compound & symmetry & theory & net magnetic moment [μB/atom] \\
\hline
ScMn6GaSn5 & P-6m2 & DFT-r2SCAN & 0.00 \\